Simulation summary

Ru(0001) with one hcp-bound O atom per four top-layer Ru atoms (2×2 periodicity), C atom (bonded to 3 F and C; one of 2 alike) of intact adsorbed hexafluoroacetylacetone (enol), θ = 0.99 nm⁻² by PBEsol ΔSCF on r2SCAN+rVV10 geometries (remark: not checked against measurements) → core-level C 1s binding-energy shift (relative to C bonded to 3 F and C in gaseous Hhfac, a mean over 2 such atoms, after adding the adsorbate-free surface's work function) -2.36 eV
β-Si₃N₄(0001) (6.0 NH₂/nm², 6.0 NH/nm²), C atom (in a molecule with no bond to the surface; bonded to 3 H and C; one of 6 alike) of intact adsorbed 2,2,6,6-tetramethyl-3,5-heptanedione (enol), θ = 0.67 nm⁻² by r2SCAN ΔSCF on r2SCAN+rVV10 geometries (remark: not checked against measurements) → core-level C 1s binding-energy shift (relative to C bonded to 3 H and C in gaseous Hthd, a mean over 6 such atoms) -1.17 eV, initial-state part of the C 1s shift (relative to C bonded to 3 H and C in gaseous Hthd, a mean over 6 such atoms) -0.22 eV, final-state (screening) part of the C 1s shift (relative to C bonded to 3 H and C in gaseous Hthd, a mean over 6 such atoms) -0.95 eV
alpha-Al2O3 (space group R-3c), C on O's site next to Si on Al's site, charge -3, atom: C with 1 Si at 1.70 Å and 3 Al at 1.88 to 1.96 Å, part of the defect by HSE06 ΔSCF on r2SCAN geometries (remark: such values missed their lab check) → C 1s core-level shift with respect to C_Al in the +1 charge state -13.94 eV
amorphous Ta₂O₅ surface at a coverage of 4.7 OH per nm², C atom (in C9H21O3Ti; bonded to 3 H and C; one of 6 alike) of the adsorbed product of the step O-H* + Ti(OiPr)4 → O-Ti(OiPr)3* + iPrOH, θ = 0.79 nm⁻² by r2SCAN ΔSCF on r2SCAN+rVV10 geometries (remark: not checked against measurements; one small patch, and a learned potential made the glass; the surface is metastable, as it has a lower form; the product may have lower forms) → core-level C 1s binding-energy shift (relative to C bonded to 3 H and C in gaseous Ti(OiPr)4) -0.70 eV, initial-state part of the C 1s shift (relative to C bonded to 3 H and C in gaseous Ti(OiPr)4) 0.08 eV, final-state (screening) part of the C 1s shift (relative to C bonded to 3 H and C in gaseous Ti(OiPr)4) -0.78 eV
bare (-111) surface of monoclinic HfO₂, C atom (bonded to 3 H and N; C-N 1.46 Å) of intact adsorbed Sn(NMe2)4, θ = 0.76 nm⁻² by r2SCAN ΔSCF on r2SCAN+rVV10 geometries (remark: not checked against measurements) → C 1s BE shift vs. C bonded to 3 H and N in Sn(NMe2)4(g) -0.11 eV, initial-state term of the carbon 1s core-level shift (CLS), taking carbon bonded to 3 H and N in an isolated Sn[N(CH₃)₂]₄ molecule as zero 1.30 eV, ΔBE_FS(C 1s) vs. C bonded to 3 H and N in gas-phase Sn(N(CH3)2)4 -1.41 eV
(101)-oriented α-cristobalite SiO₂ with a single-silanol surface concentration of 4.9 × 10¹⁴ cm⁻², C atom (in C3H8O3V; bonded to 3 H and C; one of 2 alike) of the adsorbed product of the step O-VO(OiPr)2* + H2O → O-VO(OH)(OiPr)* + iPrOH (earlier: VO(OiPr)3 binds at O-H and loses OiPr as iPrOH), θ = 0.61 nm⁻² by HSE06 ΔSCF on r2SCAN+rVV10 geometries (remark: not checked against measurements; the product may have lower forms) → core-level C 1s binding-energy shift (relative to C bonded to 3 H and C in gaseous VO(OiPr)3) -0.21 eV
surface-hydroxylated anatase TiO₂(001) (4.7 OH_t/nm²), C atom (in C4H8O; bonded to 2 H and 2 C; one of 2 alike) of reacted butanal (turned into C4H9O2 (with OH from the slab, on Ti)), θ = 0.78 nm⁻² by HSE06 ΔSCF on r2SCAN+rVV10 geometries (remark: not checked against measurements; the real surface's full reconstruction is left out; other products may be lower) → core-level C 1s binding-energy shift (relative to C bonded to 2 H and 2 C in gaseous butanal, a mean over 2 such atoms) -0.97 eV
Ti₃AlC(001)/m-HfO₂(001)/Ti₃AlC(001) stack, C atom (bonded to 5 Ti at 2.00 to 2.17 Å; 2.1 Å from the defect's centre; 2.0 Å into the electrode from the electrode's outer plane) at a Ti vacancy (4.1 Å into the electrode from the electrode's outer plane) in a stack by PBEsol ΔSCF on r2SCAN geometries (remark: atoms' shifts narrowly missed their lab check; one small model of the interface; the stack's own moments are left out) → ΔBE (C 1s, same atom, with defect minus without) -0.38 eV, ΔEB^initial(C 1s) vs. the same atom without the defect -0.25 eV, screening part of the defect-induced C 1s core-level shift (same atom, with vs. without the defect) -0.13 eV
hydroxylated rutile SnO2(110), with 4.7 terminal OH and 4.7 bridging OH per nm², C atom (in C2H6Al; bonded to 3 H and Al; one of 2 alike) of the adsorbed product of the step O-H* + AlMe3 → O-AlMe2* + CH4, coverage 0.78 per nm² by r2SCAN ΔSCF on r2SCAN+rVV10 geometries (remark: not checked against measurements; the product may have lower forms) → ΔEB(C 1s) relative to gaseous Me3Al (reference C bound to 3 H and Al) -1.41 eV, initial-state contribution to the C 1s core-level shift relative to C bonded to 3 H and Al in gas-phase AlMe3 -0.36 eV, screening contribution to the C 1s CLS relative to gas-phase trimethylaluminum (C bonded to 3 H and Al) -1.05 eV
nitrided SiO2 on 4H-SiC(11-20), added C atom (bonded to 1 O at 1.41 Å, 2 N at 1.53 to 1.55 Å and 1 C at 1.58 Å; 0.9 Å into the 4H-SiC from the interface) at C on Si's site (charge 0; 0.9 Å into the 4H-SiC from the interface) in a stack by HSE06 ΔSCF (remark: atoms' shifts narrowly missed their lab check; one small model of the interface) → C 1s CLS vs. the mean BE inside defect-free 4H-SiC 6.10 eV
Si(100)-(2×1):F with F–Si–Si–F dimers, C atom (in C6H18N3Sn; bonded to 3 H and N; one of 6 alike) of reacted Sn(NMe2)4 (split into C6H18FN3Sn (with F from the slab, with no bond to the surface) and C2H6N (on Si)), θ = 0.85 nm⁻² by PBEsol ΔSCF on r2SCAN+rVV10 geometries (remark: not checked against measurements; other products may be lower) → C 1s BE shift vs. C bonded to 3 H and N in Sn(NMe2)4(g) 0.48 eV
hydroxyl-covered monoclinic ZrO₂(-111) with a bridging OH density of 4.5 × 10¹⁴ cm⁻², C atom (bonded to H, N and 2 C; C-N 1.47 Å, C-C 1.54 Å) of intact adsorbed SiH3(NiPr2), θ = 0.75 nm⁻² by PBEsol ΔSCF on r2SCAN+rVV10 geometries (remark: not checked against measurements; a bond of the surface opens) → core-level C 1s binding-energy shift (relative to C bonded to H, N and 2 C in gaseous SiH3(NiPr2), 1.47, 1.53 and 1.53 Å from its heavy neighbours) -1.39 eV
bare hexagonal La2O3(0001), C atom (bonded to 3 F and C; one of 2 alike) of intact adsorbed hexafluoroacetylacetone (enol), coverage 0.83 per nm² by HSE06 ΔSCF on r2SCAN+rVV10 geometries (remark: not checked against measurements; a little less sure, as it converged slowly) → C 1s BE shift relative to the free Hhfac molecule (C bonded to 3 F and C), 2-atom average -2.19 eV
bare Al(111), C atom (bonded to H and 2 C; one of 3 alike) of intact adsorbed pyridine, coverage 0.91 per nm² by PBEsol ΔSCF on r2SCAN+rVV10 geometries (remark: not checked against measurements; a charge-transfer final state, so the main line may lie higher) → core-level C 1s binding-energy shift (relative to C bonded to H and 2 C in gaseous pyridine, a mean over 3 such atoms, after adding the adsorbate-free surface's work function) -1.72 eV
bare TiN (100) substrate, C atom (in C2H5; bonded to 3 H and C) of the adsorbed product of the step AlEt3 → AlEt2* + Et*, θ = 0.86 nm⁻² by PBEsol ΔSCF on r2SCAN+rVV10 geometries (remark: not checked against measurements; the product may have lower forms) → core-level C 1s binding-energy shift (relative to C bonded to 3 H and C in gaseous AlEt3, after adding the adsorbate-free surface's work function) -2.55 eV
bare Cu₂O (111) substrate, C atom (in C13H17HfO; bonded to 3 H and O) of reacted Hf(MeCp)2Me(OMe) (split into C13H17HfO (on O) and CH3 (on Cu)), θ = 0.81 nm⁻² by r2SCAN ΔSCF on r2SCAN+rVV10 geometries (remark: not checked against measurements; another termination may be more stable; the surface is metastable, as it has a lower form; includes a rearrangement of the slab; other products may be lower) → core-level C 1s binding-energy shift (relative to C bonded to 3 H and O in gaseous Hf(MeCp)2Me(OMe)) -0.32 eV, initial-state part of the C 1s shift (relative to C bonded to 3 H and O in gaseous Hf(MeCp)2Me(OMe)) 1.16 eV, final-state (screening) part of the C 1s shift (relative to C bonded to 3 H and O in gaseous Hf(MeCp)2Me(OMe)) -1.48 eV